Compound & Symmetry & Method & Result \\
\hline
trigonal SrCaMgBr$_{6}$ & P$\bar{3}$1c & r²SCAN+rVV10 & valence-band hole effective mass within the ab plane 14 mₑ; effective mass of holes in the c direction 0.93 mₑ \\
MnV2O6 & C2/c & r²SCAN+U & hole effective mass m$_{h}$* at 2° to the [10$\bar{1}$] axis 4.7 mₑ; effective mass of holes in the b direction 9.8 mₑ; hole effective mass at 26° from the c* axis 10 mₑ \\
KPbBiBr6 & P-31c & r²SCAN+rVV10 & valence-band hole effective mass within the ab plane 10 mₑ; effective mass of holes in the c direction 2.5 mₑ \\
monoclinic ScV(PO$_{4}$)$_{2}$ & C2/m & r²SCAN+U & m$_{h}$ at 4° to the (100) plane normal 8.4 mₑ; effective mass of holes in the b direction 16 mₑ \\
triclinic C$_{9}$H$_{10}$NO$_{9}$Sm & P$\bar{1}$ & r²SCAN+rVV10 & hole mass m$_{h}$ at 4° off the b-axis 45 mₑ \\
C20H8N2S4 & P21 & r²SCAN+rVV10 & effective mass of holes in the b direction 3.8 mₑ \\
triclinic TlMnSn$_{2}$Cl$_{8}$ & P$\bar{1}$ & r²SCAN+U+rVV10 & hole effective mass m$_{h}$* at 14° to the [1$\bar{1}$$\bar{1}$] axis 0.87 mₑ; effective hole mass at 25 degrees from the direction perpendicular to the a–c plane 0.99 mₑ; m$_{h}$ at 14° to [100] 3.6 mₑ \\
Nb2WO6 & P42/mnm & r²SCAN+U & valence-band hole effective mass within the ab plane 1.8 mₑ; effective mass of holes in the c direction 1.1 mₑ \\
tetragonal K$_{2}$Ga$_{3}$ & I4/mmm & r2SCAN meta-GGA & valence-band hole effective mass within the ab plane 0.95 mₑ; effective mass of holes in the c direction 1.1 mₑ \\
monoclinic C$_{2}$H$_{12}$Br$_{4}$HgN$_{2}$O & P2$_{1}$/m & r²SCAN+rVV10 & effective mass of holes in the b direction 3.1 mₑ; hole effective mass m$_{h}$* at 10° to the [101] axis 6.7 mₑ; hole effective mass m$_{h}$* at 5° to the [10$\bar{1}$] axis 23 mₑ \\
orthorhombic C$_{4}$H$_{3}$KO$_{4}$ & Pbcm & r²SCAN+rVV10 & effective mass of holes in the c direction 3.7 mₑ; effective mass of holes in the b direction 18 mₑ; hole eff. mass (a direction) 36 mₑ \\
monoclinic CuCd$_{2}$GaS$_{4}$ & Cm & r2SCAN meta-GGA & effective mass of holes in the b direction 0.36 mₑ; effective mass of holes in the c direction 2.9 mₑ; hole effective mass along a* 28 mₑ \\
trigonal RbTlW$_{2}$O$_{8}$ & P$\bar{3}$m1 & r2SCAN meta-GGA & valence-band hole effective mass within the ab plane 4.2 mₑ; effective mass of holes in the c direction 5.1 mₑ \\
tetragonal Li$_{2}$BaZrS$_{4}$ & I$\bar{4}$2m & r2SCAN meta-GGA & valence-band hole effective mass within the ab plane 1.4 mₑ; effective mass of holes in the c direction 1.0 mₑ \\
triclinic KRu(PO$_{4}$)$_{2}$ & P$\bar{1}$ & r2SCAN meta-GGA & m$_{h}$ at 6° to the (100) plane normal 1.2 mₑ; hole mass m$_{h}$ at 5° off the b-axis 3.0 mₑ \\
monoclinic NH$_{4}$C$_{2}$HO$_{4}$ & P2$_{1}$/c & r²SCAN+rVV10 & hole effective mass m$_{h}$* at 23° to the [101] axis 1.2 mₑ; effective mass of holes in the b direction 5.2 mₑ; hole effective mass m$_{h}$* at 4° to the [10$\bar{1}$] axis 33 mₑ \\
triclinic (C$_{12}$H$_{14}$N$_{2}$)Cl$_{2}$ & P$\bar{1}$ & r²SCAN+rVV10 & effective mass of holes in the [110] direction 3.5 mₑ; hole effective mass m$_{h}$* at 26° to the [1$\bar{1}$1] axis 11 mₑ; hole effective mass m$_{h}$* at 18° to the [1$\bar{1}$$\bar{1}$] axis 23 mₑ \\
KMg4Sb3 & P4/mmm & r²SCAN+rVV10 & valence-band hole effective mass within the ab plane 0.92 mₑ; effective mass of holes in the c direction 0.30 mₑ \\
CdMnBr4 & R-3m & r²SCAN+U+rVV10 & valence-band hole effective mass within the ab plane 1.7 mₑ \\
trigonal CaAlNpO$_{6}$ & P$\bar{3}$1c & r2SCAN meta-GGA & valence-band hole effective mass within the ab plane 4.1 mₑ; effective mass of holes in the c direction 3.1 mₑ \\
Pb5MnS6 & C2/m & r²SCAN+rVV10 & hole effective mass m$_{h}$* at 2° to the [10$\bar{1}$] axis 0.44 mₑ; effective mass of holes in the [101] direction 0.57 mₑ; effective mass of holes in the b direction 0.84 mₑ \\
monoclinic CsMnTe$_{2}$ & C2/m & r²SCAN+rVV10 & hole effective mass at 20° from the c axis 0.34 mₑ; effective mass of holes in the b direction 1.2 mₑ; hole effective mass m$_{h}$* at 19° to the [101] axis 2.3 mₑ \\
triclinic C$_{14}$H$_{12}$Br$_{2}$N$_{8}$O$_{4}$Pd & P$\bar{1}$ & r²SCAN+rVV10 & hole effective mass m$_{h}$* at 13° to the [1$\bar{1}$0] axis 45 mₑ \\
orthorhombic Fr$_{2}$RbF$_{3}$ & Immm & r2SCAN meta-GGA & effective mass of holes in the b direction 0.72 mₑ; hole eff. mass (a direction) 16 mₑ \\